Crystal & Case & Method & Remark & Result \\
\hline
amorphous HfO2 substrate with 6.7 OH sites per square nanometer bearing the surface-bound WCl4 and Cl fragments of a dissociated WCl5 molecule & reaction WCl4* + H2 → WHCl3* + HCl, cell footprint 1.19 nm² & optB88-vdW//r2SCAN+rVV10 & not checked against measurements; one patch of a glass that a learned potential made & activation energy Ea referenced to the adsorbed state 1.23 eV; ETS − E(separated reactants) 1.19 eV; reaction energy to the adsorbed products, relative to the separated reactants 0.93 eV; reaction energy from the separated reactants to the separated products 1.43 eV; product desorption energy 0.49 eV \\
clean (100) surface of TiN & dicarbonyl(methylcyclopentadienyl)(nitrosyl)molybdenum adsorbed on a full inhibitor layer of butanethiol (bound by BuSH → C4H9S* + ½ H2; 5.6 per nm²), cell footprint 1.78 nm² & r2SCAN+rVV10 & not checked against measurements; the reference layer relaxed to a lower form & molecular adsorption energy (negative if bound) -0.43 eV \\
amorphous SiO2 with 4.1×10¹⁴ OH/cm² & reaction O-H* + Ru(tmm)(CO)3 → O-Ru(CO)3(tmm·H)* (Ru(tmm)(CO)3 = tricarbonyl(trimethylenemethane)ruthenium) at a full inhibitor layer of (dimethylamino)dimethyl(octyl)silane (bound by SiMe2(nOct)(NMe2) + H* → SiC10H23* + C2H7N; 2.8 per nm²), less one molecule per cell,, cell footprint 1.45 nm² & r2SCAN+rVV10 & one patch of a glass that a learned potential made; the reference layer relaxed to a lower form; the slab has a lower form & Bader atomic charge of the O atom taking part in the reaction, at the transition state -1.53 e; Bader atomic charge of the H atom taking part in the reaction, at the transition state 0.18 e; Bader atomic charge of the Ru atom taking part in the reaction, at the transition state 0.98 e; Bader atomic charge of the C atom taking part in the reaction, at the transition state -0.12 e \\
bare Cu(111) & reaction C12H28NSi* + H2O → SiMe2(nOct)(NMe2) + OH* at a full inhibitor layer of (dimethylamino)dimethyl(octyl)silane (bound by SiMe2(nOct)(NMe2) → SiC12H28N* + ½ H2; 1.3 per nm²), 1.48 nm² cell & RPBE//r2SCAN+rVV10 & r2SCAN+rVV10 missed its lab check on layers' densities and losses & reaction energy to the adsorbed products, relative to the separated reactants -0.32 eV; reaction energy from the separated reactants to the separated products -1.78 eV; overall reaction energy, separated reactants to separated products (annealed surface) -1.85 eV; product desorption energy -1.47 eV \\
bare W(110) & reaction [C3H5O]* + Hf(NMe2)4 → NMe2* + [C3H5O]Hf(NMe2)3 (Hf(NMe2)4 = tetrakis(dimethylamido)hafnium) at a full inhibitor layer of acetone (bound by acetone → C3H5O* + ½ H2; 4.7 per nm²), 1.48 nm² cell, gas at 10 Pa & transition-state theory on optB88-vdW//r2SCAN+rVV10 & not checked against measurements; with estimated vibrations & Arrhenius activation energy at 250 °C, relative to the adsorbed state 1.83 eV; base-10 logarithm of the unimolecular rate constant from the adsorbed state in s⁻¹ at 250 °C -9.2; log10(k_−1/s⁻¹) for the reverse step at 250 °C -0.7; Arrhenius activation energy for desorption of the gaseous product at 250 °C 1.24 eV; log10 k_des (k_des in s⁻¹) for the gaseous product at 250 °C 10.9; log10 of the reaction probability per impingement at T = 250 °C -20.1 \\
wz-CoO(0001) with 5.7 bridging OH nm⁻², as a model of the native oxide on cobalt & reaction O-H* + Ru(tmm)(CO)3 → O-Ru(CO)3(tmm·H)* (Ru(tmm)(CO)3 = tricarbonyl(trimethylenemethane)ruthenium) at a full inhibitor layer of aniline (bound by aniline + OH* → C6H6N* + H2O; 3.6 per nm²), less one molecule per cell,, cell footprint 1.40 nm² & rev-vdW-DF2//r2SCAN+rVV10 & not checked against measurements; a higher saddle may lie on the way; an unconfirmed saddle; this method nearly closes the oxide's gap & ETS − E(separated reactants) 0.43 eV; activation energy Ea referenced to the adsorbed state 1.01 eV; ΔETS, inhibited minus uninhibited surface, each at its best site -0.01 eV \\
bare (10-10) face of ruthenium & reaction MoCl5 → MoCl4* + Cl* at a full inhibitor layer of (dimethylamino)trimethylsilane (bound by SiMe3(NMe2) → SiC5H14N* + ½ H2; 2.2 per nm²), less one molecule per cell,, 0.92 nm² surface unit cell, gas-phase pressure of 10 Pa & transition-state theory on optB88-vdW//r2SCAN+rVV10 & not checked against measurements; its electronic state is in doubt; r2SCAN+rVV10's magnetism here may be an artefact; with estimated vibrations & Arrhenius activation energy at 400 °C, relative to the adsorbed state 0.52 eV; base-10 logarithm of the unimolecular rate constant from the adsorbed state in s⁻¹ at 400 °C 9.3; log10(k_−1/s⁻¹) for the reverse step at 400 °C 8.3; lg(rf / s⁻¹) per site, reverse reaction excluded, T = 400 °C 4.1 \\
bare (0001) face of cobalt & reaction Ru(PhEt)(Et-chd) → Ru(Et-chd)* + PhEt* (Ru(PhEt)(Et-chd) = (1-ethyl-1,4-cyclohexadiene)(ethylbenzene)ruthenium), 1.47 nm² surface unit cell, gas-phase pressure of 10 Pa & transition-state theory on optB88-vdW//r2SCAN+rVV10 & r2SCAN+rVV10 missed its lab check on sticking probabilities; crowded by its periodic images; from a constrained structure, not a true saddle; the adsorbed molecule has a nearly broken bond; with estimated vibrations & log₁₀ of the net reaction rate per surface site (s⁻¹) at 150 °C, side reactions ignored 4.2; log₁₀ of the net reaction rate per surface site (s⁻¹) at 250 °C, side reactions ignored 4.1; log₁₀ of the net reaction rate per surface site (s⁻¹) at 350 °C, side reactions ignored 4.1; log₁₀ of the net reaction rate per surface site (s⁻¹) at 450 °C, side reactions ignored 3.9 \\